Calculated properties

Q: What does GGA-PBEsol give for Ga substituting for Al (5-fold site) in LaPdAgAl2 (Cmme) (1 in 12)?
A: The substitution energy E_sub is -0.01 eV.

Q: What does PBEsol+DMFT give for Fe2CoPd3 (P4/mmm)?
A: The largest long-lived d-shell local moment in the paramagnetic state is 2.837 μB and the largest instantaneous d-shell magnetic moment is 2.977 μB.

Task: estimate the N12 result for the (11-20) surface of RbLaSe2 (R-3m) (17.6 Å slab) (remark: doubtful: it includes the strain energy of another functional's geometry).
Answer: surface energy σ 0.47 J m-2

Q: What does r²SCAN+rVV10 give for C14N2H6SeS (P1) (remark: doubtful)?
A: The harmonic mean of the directional hole effective masses is 0.490 mₑ.

Task: estimate the r²SCAN result for Cu3Ag3O2 (P1).
Answer: mass density 8.720 g cm⁻³, mean nearest-neighbour (NN) spacing 2.107 Å, lattice parameter a 4.722 Å, lattice constant b 4.965 Å, unit cell dimension c 5.054 Å and mean interatomic distance between silver and its 2 nearest neighbouring atoms 2.380 Å

Task: estimate the BEEF-vdW result for Cd substituting for Ag in Sr2Ir3AgSn4 (P-4m2) (1 in 4) (remark: doubtful: it includes the strain energy of another functional's geometry).
Answer: substitution energy E_sub 0.27 eV

Task: estimate the r²SCAN result for W3MoS3Se5 (P3m1).
Answer: calculated widest gap in the density of states around E_F 0.493 eV and calculated occupied-unoccupied gap 0.493 eV

Task: estimate the mBEEF result for substitutional magnesium on the scandium site in SrScSb (P4/nmm) (1 out of 8) (remark: doubtful: it includes the strain energy of another functional's geometry).
Answer: substitution energy E_sub 0.73 eV

Q: What does r²SCAN give for RhFeNi2O6 (R3)?
A: The lattice parameter a is 4.985 Å and the unit cell dimension c is 13.56 Å.

Task: estimate the optB88-vdW result for ZrTiTaGe2 (Cmmm).
Answer: calculated bandgap energy 0.00 eV

Q: What does r²SCAN give for substitutional indium on the titanium site in TiCr2 (Fd-3m) (1 out of 8)?
A: The DOS near E_F (about ±0.4 eV) is 0.733 states/eV per atom.

Q: What does MACE-MPA-0 (machine-learned potential) give for Y2HfRh2 (P4/mbm)?
A: The bulk modulus B_0 is 101 GPa.